Computed values

* BaP2O6 [No. 7]: HSE06 hybrid DFT calculated electronic band gap 7.23 eV